{"compound": "BaAgSb (101̄2) [P6₃/mmc]/RbTmS₂ (101̄1) [R3̄m] interface", "method": "r2SCAN+rVV10 with HSE06 band edges", "remark": "4f levels left out", "valence band offset Ev(film) − Ev(substrate) [eV]": 3.01, "conduction band offset Ec(film) − Ec(substrate) [eV]": 0.184}
{"compound": "Ca₄Bi₂O (001) [I4/mmm]/Ca₂Ge (100) [Pnma] stack", "method": "r2SCAN+rVV10", "work of separation W_sep [J m⁻²]": 1.03, "closest atomic contact across the interface [Å]": 3.00, "interfacial dipole energy [eV]": 1.59}
{"compound": "LiI (100) [Fm3̄m]/PrSF (001) [P4/nmm] interface", "method": "r2SCAN+rVV10 with HSE06 band edges", "remark": "4f levels left out", "valence band offset Ev(film) − Ev(substrate) [eV]": 0.699, "conduction band offset Ec(film) − Ec(substrate) [eV]": 3.59}
{"compound": "AlP (110) [F4̄3m]/InSe (0001) [P6̄m2] stack, coincidence cell 2", "method": "r2SCAN+rVV10", "work of separation W_sep [J m⁻²]": 0.199, "closest atomic contact across the interface [Å]": 3.56, "interfacial dipole energy [eV]": 0.0252}
{"compound": "AlInN₂ (010) [Pmc2₁] [wurtzite (10-10)]/Ag₃AsS₄ (110) [Pmn2₁] stack", "method": "r2SCAN+rVV10", "work of separation W_sep [J m⁻²]": 1.09, "closest atomic contact across the interface [Å]": 2.14, "interfacial dipole energy [eV]": -0.424}
{"compound": "Cr₃Si on a Ge (100) substrate", "method": "r2SCAN with HSE06 band edges", "Schottky barrier height for electrons [eV]": 0.493, "Schottky barrier height for holes [eV]": 0.159}
{"compound": "MgPd (110) [Pm3̄m]/CdTe (110) [F4̄3m] stack", "method": "r2SCAN+rVV10", "remark": "this method failed a lab check: work of separation", "work of separation W_sep [J m⁻²]": 1.13}
{"compound": "NaH (100) [Fm3̄m]/Cu₂MgSiSe₄ (110) [Pmn2₁] stack", "method": "r2SCAN+rVV10", "work of separation W_sep [J m⁻²]": 0.413, "closest atomic contact across the interface [Å]": 1.61, "interfacial dipole energy [eV]": -1.71}
{"compound": "Fm-3m Ag(110) on Amm2 La4O4Se3(110)", "method": "r2SCAN+rVV10", "closest atomic contact across the interface [Å]": 2.16, "interfacial dipole energy [eV]": 0.450}
{"compound": "La2Sn2O7", "space_group": "P21/c", "method": "r2SCAN meta-GGA", "theoretical smallest valence-to-conduction band separation at the same k-point [eV]": 3.26, "experiment": "La2Sn2O7 (pyrochlore, Fd-3m): band gap = 4.3 eV"}
{"compound": "CoGa (110) [Pm3̄m]/NdS₂ (010) [P2₁/c] stack", "method": "r2SCAN+rVV10", "remark": "this method failed a lab check: work of separation", "work of separation W_sep [J m⁻²]": 1.36}
{"compound": "Zn (0001) [P6₃/mmc]/AlInAs₂ (100) [P4̄m2] [zincblende (110)] stack", "method": "r2SCAN+rVV10", "closest atomic contact across the interface [Å]": 2.50, "interfacial dipole energy [eV]": -0.300}
{"compound": "CoSi₂ (111)/1L-WSSe (S side down) contact", "method": "r2SCAN+rVV10 with HSE06 band edges", "remark": "this method failed a lab check: a barrier's change between two contacts, against spectra", "Schottky barrier height for electrons [eV]": 1.07, "Schottky barrier height for holes [eV]": 0.860}
{"compound": "Lu₅Ge₃", "space_group": "No. 193", "method": "r2SCAN meta-GGA", "shear modulus [GPa]": 65, "E-modulus [GPa]": 155}
{"compound": "NbAs₂ (001) [C2/m]/CdS (110) [F4̄3m] stack", "method": "r2SCAN+rVV10", "remark": "this method failed a lab check: work of separation", "work of separation W_sep [J m⁻²]": 1.56}
{"compound": "Ag (100) [Fm3̄m]/BaSrTi₂O₆ (110) [I4mm] [perovskite (100)] stack", "method": "r2SCAN+rVV10", "remark": "this method failed a lab check: work of separation", "work of separation W_sep [J m⁻²]": 1.10}
{"compound": "I41/amd Sn(101) on P63/mmc AgCoO2(0001)", "method": "r2SCAN+rVV10 with HSE06 band edges", "remark": "this method failed a lab check: a barrier's change between two metals on one substrate", "Schottky barrier height for electrons [eV]": 1.14, "Schottky barrier height for holes [eV]": 1.65}
{"compound": "LaSeF (101̄4) [P6₃/mmc]/BaHCl (001) [P4/nmm] interface, coincidence cell 3", "method": "r2SCAN+rVV10 with HSE06 band edges", "valence band offset Ev(film) − Ev(substrate) [eV]": 0.811, "conduction band offset Ec(film) − Ec(substrate) [eV]": -1.17}
{"compound": "Sr (0001) [P6₃/mmc]/CrB₄ (100) [Pnnm] stack", "method": "r2SCAN+rVV10", "work of separation W_sep [J m⁻²]": 2.90, "closest atomic contact across the interface [Å]": 2.56, "work function difference (film minus the substrate) [eV]": -1.58}
{"compound": "F-43m CdTe(110) on P-3m1 SnSe2(0001)", "method": "r2SCAN+rVV10", "work of separation W_sep [J m⁻²]": 0.189, "closest atomic contact across the interface [Å]": 3.54, "interfacial dipole energy [eV]": -0.147}
{"compound": "C (0001) [P6₃/mmc]/BaO₂ (110) [I4/mmm] stack", "method": "r2SCAN+rVV10", "closest atomic contact across the interface [Å]": 3.27, "interfacial dipole energy [eV]": 0.936}
{"compound": "TiCoSb (100) [F4̄3m]/GaAs (100) [F4̄3m] interface, coincidence cell 2", "method": "r2SCAN+rVV10 with HSE06 band edges", "valence band offset Ev(film) − Ev(substrate) [eV]": -0.269, "conduction band offset Ec(film) − Ec(substrate) [eV]": -0.175}
{"compound": "BiTeBr/HfSSe bilayer", "method": "HSE06 with r2SCAN's spin-orbit shift", "theoretical bandgap of the bottom layer [eV]": 1.41, "theoretical bandgap of the top layer [eV]": 1.41}
{"compound": "P42/mnm TaO2(101) on P-3c1 Mg4Nb2O9(0001), fit 2", "method": "r2SCAN+rVV10 with HSE06 band edges", "remark": "this method failed a lab check: a barrier's change between two metals on one substrate", "Schottky barrier height for electrons [eV]": 0.379, "Schottky barrier height for holes [eV]": 4.87}
{"compound": "PtTe₂/MoS₂ bilayer", "method": "r2SCAN+rVV10 with HSE06 band edges", "conduction band offset Ec(top layer) − Ec(bottom layer) [eV]": 0.175}
{"compound": "Cr(110) on HfO2(−111) (baddeleyite structure)", "method": "r2SCAN+rVV10", "remark": "this method failed a lab check: a work of adhesion's change between two substrates", "work of separation W_sep [J m⁻²]": 2.07, "work of adhesion (capped at twice the metal surface energy) [J m⁻²]": 2.07, "contact angle [degrees]": 110}
{"compound": "CaS (100) [Fm3̄m]/TiCoSb (110) [F4̄3m] stack", "method": "r2SCAN+rVV10", "work of separation W_sep [J m⁻²]": 0.746, "closest atomic contact across the interface [Å]": 2.55, "interfacial dipole energy [eV]": -1.40}
{"compound": "FeCoB₂", "space_group": "No. 11", "method": "r2SCAN meta-GGA", "ρ [g/cm³]": 7.24, "ΔE vs. competing phases [meV atom⁻¹]": 39, "N(EF) [per eV per atom]": 0.46}
{"compound": "SrBi₂Ta₂O₉ (110) [Cmc2₁]/ZnGeAs₂ (101) [I4̄2d] interface, coincidence cell 3", "method": "r2SCAN+rVV10 with HSE06 band edges", "valence band offset Ev(film) − Ev(substrate) [eV]": -3.31, "conduction band offset Ec(film) − Ec(substrate) [eV]": -0.594}
{"compound": "MgWO₄ (110) [P2/c]/InF₃ (101̄4) [R3̄c] interface", "method": "r2SCAN+rVV10 with HSE06 band edges", "valence band offset Ev(film) − Ev(substrate) [eV]": 1.78, "conduction band offset Ec(film) − Ec(substrate) [eV]": 0.151}
{"compound": "Co₂MnAl (111) [Fm3̄m]/Cu (111) [Fm3̄m] stack, coincidence cell 2", "method": "r2SCAN+rVV10", "work of separation W_sep [J m⁻²]": 3.50, "closest atomic contact across the interface [Å]": 2.28, "work function difference (film minus the substrate) [eV]": -0.860}
{"compound": "Pt (111) [Fm3̄m]/ZrN (100) [Fm3̄m] stack", "method": "r2SCAN+rVV10", "work of separation W_sep [J m⁻²]": 3.85, "closest atomic contact across the interface [Å]": 2.68, "work function difference (film minus the substrate) [eV]": 3.57}